a-InGaZnO (In:Ga:Zn = 1:3:6), defectless
functional: r2SCAN
remark: such values missed their lab check; a learned potential made the glass
mean size of the quadrupole coupling C_Q of ⁶⁷Zn (highest of 8 quenched samples): 24.6 MHz
scatter (1σ) of the mean size of the quadrupole coupling C_Q of ⁶⁷Zn (over 8 quenched samples): 1.4 MHz
mean size of the quadrupole coupling C_Q of ⁷¹Ga (mean over 8 quenched samples): 16.1 MHz
mean size of the quadrupole coupling C_Q of ⁷¹Ga (lowest of 8 quenched samples): 14.1 MHz
mean size of the quadrupole coupling C_Q of ⁷¹Ga (highest of 8 quenched samples): 19.0 MHz
scatter (1σ) of the mean size of the quadrupole coupling C_Q of ⁷¹Ga (over 8 quenched samples): 2.0 MHz